DFT results

r²SCAN run on α-quartz SiO2 (space group P3221) finished: formation enthalpy = -3.02 eV/atom [experimental value: formation enthalpy = -910.94 kJ/mol (alpha quartz)]